Compound  Space group  Case  Method  Remark  Result
LaMg  Imma  -  LAK  -  density of states N(E) averaged over approximately E_F ± 0.2 eV 0.842 states/eV per atom; mean carrier speed at the Fermi energy 3.718 10⁵ m/s
Nb₄Ru₂Mo₃  P-3m1  -  HSE06  -  density of states N(E) averaged over approximately E_F ± 0.2 eV 0.469 states/eV per atom
Zr₂Ir  I4/mcm  -  r²SCAN+SOC  -  density of states N(E) averaged over approximately E_F ± 0.2 eV 1.009 states/eV per atom
TiPd₄  I4/m  on the lattice of TiCu4  PBEsol  -  density of states N(E) averaged over approximately E_F ± 0.2 eV 0.864 states/eV per atom; Drude ħω_p (rms average over x, y and z) 3.170 eV; Drude plasma frequency for light polarized in the basal plane 3.156 eV; bare c-axis plasma frequency ω_p,c 3.197 eV; ρ_0λ averaged over transport directions 12.68 10⁻¹⁶ Ω m²; ab-plane ρ × λ 13.63 10⁻¹⁶ Ω m²
GaBiS₂  P2/c  -  PBEsol  -  density of states N(E) averaged over approximately E_F ± 0.2 eV 0.123 states/eV per atom
WPd3  I4/mmm  at 5 GPa  r²SCAN  -  density of states N(E) averaged over approximately E_F ± 0.2 eV 0.602 states/eV per atom; mean carrier speed at the Fermi energy 4.251 10⁵ m/s
WSi  P213  -  HSE06  -  density of states N(E) averaged over approximately E_F ± 0.2 eV 0.436 states/eV per atom
CrB-type YSi  Cmcm  -  HSE06  -  density of states N(E) averaged over approximately E_F ± 0.2 eV 0.413 states/eV per atom; mean carrier speed at the Fermi energy 5.699 10⁵ m/s
Mn₂PtB₂  Cmmm  -  r²SCAN  -  density of states N(E) averaged over approximately E_F ± 0.2 eV 0.416 states/eV per atom; spin polarization near E_F -5.78 %; max. atomic spin moment m_s 3.333 μ_B
YTi2Rh3  P4/mmm  -  MS-B86bl  doubtful  density of states N(E) averaged over approximately E_F ± 0.2 eV 0.618 states/eV per atom
Y2ZnPt3  R-3m  -  HISS  -  density of states N(E) averaged over approximately E_F ± 0.2 eV 0.349 states/eV per atom
PtCd2In  P4/mmm  -  r²SCAN  -  density of states N(E) averaged over approximately E_F ± 0.2 eV 0.290 states/eV per atom; mean carrier speed at the Fermi energy 11.55 10⁵ m/s; Drude ħω_p (rms average over x, y and z) 7.837 eV; Drude plasma frequency for light polarized in the basal plane 7.958 eV; bare c-axis plasma frequency ω_p,c 7.591 eV; ρ_0λ averaged over transport directions 10.28 10⁻¹⁶ Ω m²